DFT results

formula & symmetry & case & functional & result \\
\hline
tetragonal Ca-Ir-Ga-Al compound Ca$_2$Ir$_4$Ga$_3$Al & P-4m2 & neutral Ga monovacancy (V$_{\mathrm{Ga}}$) (4-fold site), calculated in a cell of 30 atoms & optB88-vdW & DOS within ~0.4 eV of E$_F$ 0.482 states/eV per atom \\
tetragonal Zr$_2$Pd$_2$Ag$_2$InAl & P-4m2 & neutral Al antisite on the In site (Al$_{\mathrm{In}}$), calculated in a cell of 32 atoms & rev-vdW-DF2 & DOS within ~0.4 eV of E$_F$ 0.433 states/eV per atom \\
tetragonal Hf-Co-Ga compound HfCo$_4$Ga$_3$ & P4/mmm & substitutional W impurity at the Hf site (W$_{\mathrm{Hf}}$), on 1 of 4 sublattice sites & optPBE-vdW & DOS within ~0.4 eV of E$_F$ 0.623 states/eV per atom; DOS spin polarization near E$_F$ 19.23 %; net spin magnetisation per cell 6.824 μB; largest single-site spin moment (m$_{max}$) 0.476 μB \\
La2Pd4Ge3Si & P-4m2 & In substituting for Pd (site 1 of 3), 1 in 16 & r2SCAN+SOC & DOS within ~0.4 eV of E$_F$ 0.440 states/eV per atom \\
CsCl-type PdMg & Pm-3m & - & r2SCAN & DOS within ~0.4 eV of E$_F$ 0.369 states/eV per atom; elastic tensor component C$_{11}$ 99.28 GPa; elastic tensor component C$_{12}$ 107.4 GPa; elastic tensor component C$_{44}$ 62.47 GPa \\
monoclinic Sr-Ca compound Sr$_5$Ca$_2$ & C2/m & - & r2SCAN-L & DOS within ~0.4 eV of E$_F$ 1.260 states/eV per atom \\
tetragonal Nb$_6$ON$_5$ & I4/mmm & - & r2SCAN & DOS within ~0.4 eV of E$_F$ 0.548 states/eV per atom \\
rhombohedral Pt-Ni compound Pt$_3$Ni$_4$ & R3m & substitutional Fe impurity at the Ni site (Fe$_{\mathrm{Ni}}$) (site 3 of 4), 25% Fe doping & OFR2 & DOS within ~0.4 eV of E$_F$ 1.109 states/eV per atom; DOS spin polarization near E$_F$ -50.09 %; net spin magnetisation per cell 5.756 μB; largest single-site spin moment (m$_{max}$) 2.842 μB \\
hexagonal niobium sulfide Nb$_3$S$_4$ & P6$_3$/m & substitutional Re impurity at the Nb site (Re$_{\mathrm{Nb}}$), on 1 of 12 sublattice sites & r2SCAN+D3(BJ)-ATM & DOS within ~0.4 eV of E$_F$ 0.273 states/eV per atom \\
orthorhombic lanthanum silver silicide La$_2$AgSi$_3$ & Fmmm & substitutional Lu impurity at the La site (Lu$_{\mathrm{La}}$) (next to 4 Ag and 8 Si), on 1 of 8 sublattice sites & PBEsol & DOS within ~0.4 eV of E$_F$ 0.393 states/eV per atom \\
Ca2Pt3PdSi4 & C222 & neutral Pt interstitial, 30-atom cell & SCAN+rVV10 & DOS within ~0.4 eV of E$_F$ 0.386 states/eV per atom \\
C15 YbIr$_2$ & - & neutral N interstitial defect (N$_{\mathrm{i}}$), calculated in a cell of 24 atoms & r2SCAN-L & DOS within ~0.4 eV of E$_F$ 0.728 states/eV per atom \\
tetragonal Cu-Ni-In-Sn compound Cu$_8$Ni$_4$In$_3$Sn & I4mm & - & r2SCAN & DOS within ~0.4 eV of E$_F$ 0.417 states/eV per atom; excess enthalpy over a mechanical mixture of P4/nmm Cu$_2$NiSn and P4/nmm Cu$_2$NiIn -0.701 meV per atom \\
cubic Pt-Cu compound Pt$_7$Cu & Fm-3m & substitutional In impurity at the Cu site (In$_{\mathrm{Cu}}$), on 1 of 4 sublattice sites & LDA & DOS within ~0.4 eV of E$_F$ 1.100 states/eV per atom \\
MoSi2-type Au$_2$Al & - & substitutional Cd impurity at the Al site (Cd$_{\mathrm{Al}}$), on 1 of 16 sublattice sites & SOGGA11 & DOS within ~0.4 eV of E$_F$ 0.259 states/eV per atom \\
orthorhombic niobium palladium silicide NbPdSi & Pnma & - & vdW-DF3-opt1 & DOS within ~0.4 eV of E$_F$ 0.571 states/eV per atom \\
cubic Mg-Y-Ni-Cu compound MgYNiCu & F-43m & substitutional In impurity at the Mg site (In$_{\mathrm{Mg}}$), on 1 of 8 sublattice sites & PBEsol & DOS within ~0.4 eV of E$_F$ 0.662 states/eV per atom \\
tetragonal Ti-Ir-Rh compound Ti$_2$Ir$_{13}$Rh & P4$_2$/mcm & dopant pair: middle & HSE06 & DOS within ~0.4 eV of E$_F$ 0.538 states/eV per atom \\
tetragonal Be-Au compound Be$_{12}$Au & I4/mmm & substitutional In impurity at the Au site (In$_{\mathrm{Au}}$), on 1 of 4 sublattice sites & N12 & DOS within ~0.4 eV of E$_F$ 0.250 states/eV per atom \\
Nb4ZnAlC2 & P-6m2 & neutral Nb vacancy (site 1 of 2), 32-atom cell & LDA & DOS within ~0.4 eV of E$_F$ 0.445 states/eV per atom \\
CsSnSb & C2/m & - & HSE06 & DOS within ~0.4 eV of E$_F$ 0.097 states/eV per atom \\
orthorhombic Ca-Pt-Au compound Ca$_2$PtAu & Amm2 & neutral Pt antisite on the Au site (Pt$_{\mathrm{Au}}$), calculated in a cell of 24 atoms & r2SCAN+SOC & DOS within ~0.4 eV of E$_F$ 0.360 states/eV per atom \\
monoclinic WSi$_5$C$_6$ & P2 & substitutional P impurity at the C site (P$_{\mathrm{C}}$) (next to 3 Si and 1 W), on 1 of 12 sublattice sites & r2SCAN & DOS within ~0.4 eV of E$_F$ 0.302 states/eV per atom \\
tetragonal Rh-Al compound Rh$_3$Al & I4/mmm & - & optPBE-vdW & DOS within ~0.4 eV of E$_F$ 0.882 states/eV per atom \\
LaIrCu & C2/m & neutral H interstitial, 36-atom cell & r2SCAN+D3(BJ) & DOS within ~0.4 eV of E$_F$ 0.483 states/eV per atom \\
triclinic tantalum niobium boride Ta$_3$Nb$_3$B$_8$ & P-1 & - & HSE06 & DOS within ~0.4 eV of E$_F$ 0.238 states/eV per atom; excess enthalpy over a mechanical mixture of Immm Ta$_3$B$_4$ and Immm Nb$_3$B$_4$ -3.389 meV per atom \\
AuCu14Zn & Amm2 & - & r2SCAN & DOS within ~0.4 eV of E$_F$ 0.284 states/eV per atom \\
orthorhombic barium silver silicide BaAgSi & Immm & - & r2SCAN & DOS within ~0.4 eV of E$_F$ 0.591 states/eV per atom \\
monoclinic molybdenum arsenide MoAs$_2$ & C2/m & - & LDA & DOS within ~0.4 eV of E$_F$ 0.413 states/eV per atom \\
tetragonal Ru-Al compound RuAl$_5$ & I4/mcm & substitutional Pd impurity at the Ru site (Pd$_{\mathrm{Ru}}$), on 1 of 8 sublattice sites & rev-vdW-DF2 & DOS within ~0.4 eV of E$_F$ 0.420 states/eV per atom \\
orthorhombic Mg-Pt-Pd-Au compound MgPtPdAu & Pmmm & substitutional Pb impurity at the Mg site (Pb$_{\mathrm{Mg}}$), on 1 of 8 sublattice sites & r2SCAN+rVV10 & DOS within ~0.4 eV of E$_F$ 0.465 states/eV per atom \\
tetragonal barium aluminum silicide BaAl$_2$Si$_2$ & I4/mmm & - & OFR2 & DOS within ~0.4 eV of E$_F$ 0.253 states/eV per atom \\